Q: What does DD-PBE0 give for MgCdSSe [P3m1] (-1% biaxial strain in the (0001) plane)?
A: The calculated direct gap Eg,dir is 2.537 eV.

Task: estimate the GLLB-SC result for HgSe (mercury selenide) [P3₂21] (-0.75% uniaxial strain along [1-100]).
Answer: calculated direct gap Eg,dir 2.353 eV
Measurements on unstrained HgSe (F-43m) find a band gap of 0.0 eV (zero-gap material).

Task: estimate the HSE06+D3(BJ) result for ScAs₃S₆ [R3m] (on the lattice of ScAs3Se6).
Answer: calculated direct gap Eg,dir 1.571 eV

Q: What does DSH give for InGaSTe [Pm] (+2% biaxial strain in the (001) plane, other dimensions held)?
A: The calculated direct gap Eg,dir is 1.793 eV.